First-principles data

DFT (r2SCAN) run on amorphous In-Ga oxide (In:Ga = 1:2), O atom (bonded to 2 In and 1 Ga; 3.88 Å from the defect) at interstitial H (charge -1; as H on metal; nearest metals In at 1.8 Å, Ga at 1.9 Å, Ga at 2.6 Å, In at 2.7 Å and Ga at 3.2 Å) (remark: not checked against measurements; a learned potential made the glass; usually not the lowest form at this charge; without the cell's charged background, about 0.2 eV higher per unit of positive charge; with the core hole its sign may differ) finished: initial-state O 1s binding-energy shift (relative to its element's mean in the defect-free film) = -0.52 eV, initial-state O 1s binding-energy shift (relative to the same atom without the defect) = -0.10 eV
DFT (r2SCAN) run on amorphous oxide with a metal composition of In:Ga:Zn = 4:2:3, O atom (bonded to 2 Ga and 1 Zn; to 2 Ga and 2 Zn without the defect; 2.44 Å from the defect) at an O vacancy with one H 3.7 Å away (charge -1; as H on metal; the missing O was bonded to 1 In, 1 Ga and 2 Zn; the metals nearest to the vacant site are Zn at 1.6 Å, In at 2.0 Å, In at 2.2 Å, Zn at 2.3 Å and Ga at 3.0 Å) (remark: not checked against measurements; a learned potential made the glass; it may ionize in a larger cell; metals trap two of the electrons, and in HSE06 such forms are almost never as stable as charge +1; without the cell's charged background, about 0.2 eV higher per unit of positive charge; with the core hole its sign may differ) finished: initial-state O 1s binding-energy shift (relative to its element's mean in the defect-free film) = 0.23 eV, initial-state O 1s binding-energy shift (relative to the same atom without the defect) = -0.56 eV
DFT (r2SCAN) run on gallium zinc oxide (amorphous, 1 Ga per 5 Zn), O atom (bonded to 1 Ga and 3 Zn; 2.63 Å from the defect) at an O vacancy holding one H (charge -1; as H on metal; the missing O was bonded to 5 Zn; nearest metals Zn at 2.0 Å, Zn at 2.0 Å, Zn at 2.2 Å, Zn at 2.4 Å and Zn at 2.5 Å) (remark: not checked against measurements; a learned potential made the glass; it may ionize in a larger cell; metals trap two of the electrons, and in HSE06 such forms are almost never as stable as charge +1; without the cell's charged background, about 0.2 eV higher per unit of positive charge; with the core hole its sign may differ) finished: initial-state O 1s binding-energy shift (relative to its element's mean in the defect-free film) = 0.22 eV, initial-state O 1s binding-energy shift (relative to the same atom without the defect) = 0.05 eV
DFT (r2SCAN) run on amorphous oxide with a metal composition of In:Ga:Zn = 3:2:1, O atom (bonded to 1 In, 1 Ga and 1 Zn; 2.96 Å from the defect) at an O vacancy (charge +2; the missing O was bonded to 3 In; nearest metals In at 2.0 Å, In at 2.3 Å, In at 2.4 Å, Ga at 3.1 Å and Ga at 3.4 Å) (remark: not checked against measurements; a learned potential made the glass; without the cell's charged background, about 0.2 eV higher per unit of positive charge; with the core hole its sign may differ) finished: initial-state O 1s binding-energy shift (relative to its element's mean in the defect-free film) = -0.19 eV, initial-state O 1s binding-energy shift (relative to the same atom without the defect) = 0.09 eV
DFT (r2SCAN) run on indium zinc oxide (amorphous, 1 In per 2 Zn), O atom (bonded to 2 In and 2 Zn; 3.39 Å from the defect) at an O vacancy (charge 0; the missing O was bonded to 2 In and 1 Zn; nearest metals In at 1.6 Å, Zn at 1.6 Å, In at 2.1 Å, Zn at 2.9 Å and Zn at 3.2 Å) (remark: not checked against measurements; a learned potential made the glass; with the core hole its sign may differ) finished: initial-state O 1s binding-energy shift (relative to its element's mean in the defect-free film) = 0.24 eV, initial-state O 1s binding-energy shift (relative to the same atom without the defect) = 0.00 eV
DFT (r2SCAN) run on amorphous oxide with a metal composition of In:Ga:Zn = 5:1:6, O atom (bonded to 2 In and 1 Ga; to 2 In and 2 Ga without the defect; 3.04 Å from the defect) at interstitial H (charge +1; as a hydroxyl; nearest metals In at 2.6 Å, In at 2.7 Å, In at 2.7 Å, Zn at 2.9 Å and Ga at 2.9 Å) (remark: not checked against measurements; a learned potential made the glass; includes a lasting rearrangement of the glass; without the cell's charged background, about 0.2 eV higher per unit of positive charge; with the core hole its sign may differ) finished: initial-state O 1s binding-energy shift (relative to its element's mean in the defect-free film) = 0.06 eV, initial-state O 1s binding-energy shift (relative to the same atom without the defect) = -0.87 eV
DFT (r2SCAN) run on amorphous In-Ga-Zn oxide (In:Ga:Zn = 1:3:6), O atom (bonded to 2 Ga and 1 Zn; 2.75 Å from the defect) at interstitial H (charge +1; as a hydroxyl; nearest metals Ga at 2.4 Å, Ga at 2.5 Å, Zn at 2.8 Å, In at 3.4 Å and Zn at 3.5 Å) (remark: not checked against measurements; a learned potential made the glass; without the cell's charged background, about 0.2 eV higher per unit of positive charge; with the core hole its sign may differ) finished: initial-state O 1s binding-energy shift (relative to its element's mean in the defect-free film) = 0.09 eV, initial-state O 1s binding-energy shift (relative to the same atom without the defect) = 0.20 eV
DFT (r2SCAN) run on indium zinc oxide (amorphous, 1 In per 5 Zn), O atom (bonded to 1 In and 3 Zn; 3.94 Å from the defect) at an O vacancy (charge +2; the missing O was bonded to 2 In and 2 Zn; nearest metals Zn at 2.3 Å, Zn at 2.4 Å, In at 2.4 Å, In at 2.7 Å and Zn at 2.9 Å) (remark: not checked against measurements; a learned potential made the glass; without the cell's charged background, about 0.2 eV higher per unit of positive charge; with the core hole its sign may differ) finished: initial-state O 1s binding-energy shift (relative to its element's mean in the defect-free film) = 0.10 eV, initial-state O 1s binding-energy shift (relative to the same atom without the defect) = 0.03 eV